Computed values

## c-boron phosphide, H_i center
HSE06 results
distance from the H atom to its nearest neighbour, B (charge +1): 1.26 Å
distance from the H atom to its nearest neighbour, B (charge 0): 1.23 Å